Calculated properties

The reaction Si-N + NH3 → Si-NH2 + H-N of one molecule with one Si-N bond in Si-rich hydrogenated amorphous silicon nitride (a-SiN:H, 13 at.% H, Si52N56H16 supercell) (bond selected as typical, Si–N distance 1.75 Å, first shell of 4 N for the attacked Si and 3 Si for the leaving N, Si–N–Si angles involving the bond 118°, 127°) was studied in PBE0-D3(BJ) on r2SCAN+rVV10 geometries (remark: the same calculation in r2SCAN+rVV10 missed its lab check on reaction energies; the glass is a bond-switching model; the attacked bond doesn't fully break), where its reaction energy (from the free gas and the empty glass, negative if favourable) equals 1.62 eV.
Within optB88-vdW//r2SCAN+rVV10, the reaction acetone → C3H6O(CH3)* (in which the surface's Si-C bond parts, with what it took from the surface in brackets) on methyl-functionalized amorphous SiO2 (model of SiOCH) with 2.8 Si-CH3/nm² and 1.4 OH/nm² (A = 1.45 nm² per cell) (remark: not checked against measurements; one patch of a glass that a learned potential made; the slab may have a lower form) is found to have a reaction energy (from the separated reactants to the adsorbed products) of -1.49 eV.
N2H4* → NH2NH* + H* on Mo(110) already carrying 8.0 × 10¹⁴ O adatoms/cm² (in-plane cell area 1.12 nm²) was studied in r2SCAN+rVV10//rev-vdW-DF2 (remark: not checked against measurements), where its reaction energy (each species adsorbed separately) equals -0.85 eV.
Within rev-vdW-DF2, the reaction Ru(PhEt)(chd)* + O* → Ru(cyclo[C(CHCH3)CHCHCHCHCH])(chd)* + OH* on Ru(10-11) (PhEt: ethylbenzene, chd: 1,3-cyclohexadiene) (remark: this method puts whole depositions too far uphill) is found to have a reaction energy (each species adsorbed separately) of -2.88 eV.
Within RPBE//r2SCAN+rVV10, the etch step (*N)2SiF2 + H2O(g) → (*N)SiF2(OH) + *NH (H2O breaking the Si-N back bond; once the site has reacted with 1 HF; the site also has a dative bond to *NH) on a-Si3N4 with 4.3 NH2/nm² and 4.3 NH/nm² (at the Si that starts bonded to F at 1.64, F at 1.68, N at 1.86, N at 1.96 and N at 1.97 Å, whose 1.96 Å bond breaks, 1.16 nm² cell) (remark: not checked against measurements; one patch of a glass that a learned potential made; one site of one small amorphous model; other bonds change too; the surface is metastable, as it has a lower form) is found to have a reaction energy (from the separated reactants to the product, at the best site found) of -3.42 eV.
Within ωB97M-V//r2SCAN+rVV10, the reaction O-H* + GaMe3 → O-GaMe2* + CH4 (first ligand exchange) on hydroxylated wurtzite ZnO(0001) with 5.6×10¹⁴ cm⁻² bridging OH groups (A = 1.08 nm² per surface cell) (remark: not checked against measurements; the polar slab has an unscreened field) is found to have a reaction energy (from the separated reactants to the separated products) of -1.95 eV, a reaction energy (from the separated reactants to the adsorbed products, before desorption) of -2.16 eV and a desorption energy of the gaseous product of 0.21 eV.
The reaction P=O + H2O → P(OH)-OH of one molecule with one P=O bond in glassy phosphosilicate network of composition Si32P4O74 with 0.125 P atoms per Si (mean value for 3 representative bonds) was studied in PBE0-D3(BJ) on r2SCAN+rVV10 geometries (remark: the same calculation in r2SCAN+rVV10 missed its lab check on reaction energies; the glass is a bond-switching model), where its reaction energy (from the free gas and the empty glass, negative if favourable) equals 0.44 eV.
Within RPBE//rev-vdW-DF2, the decomposition of surface-bound CH3CCHCCH to surface-bound CH3CCH and CHC on silicon-terminated NiSi2(111) (remark: not checked against measurements) is found to have a reaction energy (each species adsorbed separately) of 1.33 eV.
the surface step SiN(ads) → N(ads) + Si(ads) on NbSi2(10-12) with Si termination was studied in rev-vdW-DF2 (remark: not checked against measurements; the surface itself rearranges), where its reaction energy (each species adsorbed separately) equals 0.45 eV.
The reaction O-H* + MoO2Cl2 → O-MoO2Cl* + HCl at a full inhibitor layer of (dimethylamino)trimethylsilane (bound by SiMe3(NMe2) + H* → SiC3H9* + C2H7N; 3.4 per nm²), less one molecule per cell, on Si(100)-(2×1), with one OH and one H on each dimer, and every OH on the same side of the row (1.18 nm² cell) was studied in optB88-vdW//r2SCAN+rVV10 (remark: not checked against measurements), where its reaction energy (from the separated reactants to the separated products) equals -0.48 eV.
The reaction O-H* + O-ZnEt* → (O)2Zn* + C2H6 (later ligand exchange; following O-H* + ZnEt2 → O-ZnEt* + C2H6; the grafted Zn is bonded to one O and one OH of the surface) on hydroxylated bixbyite In2O3(111) with 3.4×10¹⁴ cm⁻² bridging OH groups (A = 1.78 nm² per surface cell) was studied in ωB97M-V//r2SCAN+rVV10 (remark: not checked against measurements; may be largely strain), where its reaction energy (to the separated products) equals 1.41 eV, its reaction energy (to the adsorbed products, before desorption) equals 1.11 eV and its desorption energy of the gaseous product equals 0.30 eV.
Within rev-vdW-DF2//r2SCAN+rVV10, the etch step SF6(g) → 3 F (each on 1 Hf) + SF3 (near the surface, with no covalent bond to it), where the SF3 is held as a cation (SF6 breaking its S-F bond) on bare m-HfO2(-111) surface (surface area of 1.31 nm² per cell) (remark: not checked against measurements; its electronic state is in doubt; the path was followed in a higher electronic state) is found to have a reaction energy (from the separated reactants to the product) of -0.69 eV.
cyclo[CH2CHCHCHCHCH]* → C6H6* + H* on Ni(111) was studied in optB88-vdW//rev-vdW-DF2 (remark: not checked against measurements), where its reaction energy (each species adsorbed separately) equals -0.66 eV.
The reaction Si-N + H2O → Si-OH + H-N of one molecule with one Si-N bond in amorphous SiOCN with 11% H (modelled as Si40O40N18C10H14) (at one 1.73 Å bond picked for a low transition state, with the attacked Si bonded to 2 O, 1 N and 1 C, and the leaving N to 3 Si at angles of 107° and 135° to the bond) was studied in r2SCAN+rVV10 (remark: this method missed its lab check on reaction energies; the glass is a bond-switching model; the attacked bond doesn't fully break), where its reaction energy (from the free gas and the empty glass, negative if favourable) equals 0.21 eV.
the reaction [CH3][N]1[Si]2[N]([CH3])[C]12[CH3]* → cyclo[C(CH3)N(CH3)SiN(CH3)]* on Ir(111) was studied in optB88-vdW//rev-vdW-DF2 (remark: not checked against measurements), where its reaction energy (each species adsorbed separately) equals 0.50 eV.
Within rev-vdW-DF2, the reaction AlH(N(CH3)2)2* → AlH(N(CH3)2)* + N(CH3)2* on Al/Rh-terminated RhAl(110) (remark: this method puts whole depositions too far uphill) is found to have a reaction energy (each species adsorbed separately) of 0.60 eV.
The etch step *Cu + *Br → CuBr(g) (the Cu is an adatom, and takes Br from the terrace) on Cu(111) with 1.1 Br/nm² on the terrace (surface area of 0.88 nm² per cell) was studied in rev-vdW-DF2//r2SCAN+rVV10 (remark: not checked against measurements), where its reaction energy (to the separated products) equals 2.40 eV, its reaction energy (to the adsorbed products, before desorption) equals 0.06 eV, its desorption energy of the gaseous product equals 2.34 eV, its reaction energy (to the adsorbed product in its lowest form found) equals -0.08 eV and its desorption energy of the gaseous product (from its lowest adsorbed form found) equals 2.48 eV.
Within rev-vdW-DF2, the reaction C2H6* → 2 CH3* on Hf/N-terminated HfN(100) (remark: not checked against measurements; the program warned about an electronic state) is found to have a reaction energy (each species adsorbed separately) of -0.46 eV.
the reaction Ni(tmeda)* → Ni(CH3N(CH3)CH2CHN(CH3)CH3)* + H* on Ni-terminated δ-Ni2Si(100) (axes b < a < c) (tmeda: tetramethylethylenediamine) was studied in optB88-vdW//rev-vdW-DF2 (remark: this method puts whole depositions too far uphill), where its reaction energy (each species adsorbed separately) equals 0.45 eV.
the formation of AlH2* and N(CH3)3* from AlH2(N(CH3)3)* on the Al3Ti(110) surface terminated by Al atoms was studied in r2SCAN+rVV10//rev-vdW-DF2 (remark: this method puts whole depositions too far uphill), where its reaction energy (each species adsorbed separately) equals 0.18 eV.
The reaction Hf(NMe2)4 → Hf(NMe2)3* + NMe2* (Hf(NMe2)4 = tetrakis(dimethylamido)hafnium) on (2×1)-O/W(110) with 1/2 ML of O at 3-fold sites (A = 1.13 nm² per cell) was studied in RPBE//r2SCAN+rVV10 (remark: not checked against measurements), where its reaction energy (from the separated reactants to the adsorbed products) equals 0.95 eV.
CHC(O)O(a) → CO2(a) + CH(a) on the rhodium (211) surface was studied in r2SCAN+rVV10//rev-vdW-DF2 (remark: not checked against measurements; the slab's lower magnetic state isn't used), where its reaction energy (each species adsorbed separately) equals -0.81 eV.
Within rev-vdW-DF2, hydrogen transfer from adsorbed CH3NCH to the N-terminated ε-TaN(10-11) surface to form adsorbed CH2NCH (remark: not checked against measurements) is found to have a reaction energy (each species adsorbed separately) of -0.49 eV.
the decomposition of chemisorbed or physisorbed TiI3 to surface-bound TiI2 and I on N/Ti-terminated TiN(100) was studied in rev-vdW-DF2 (remark: this method puts whole depositions too far uphill), where its reaction energy (each species adsorbed separately) equals 0.44 eV.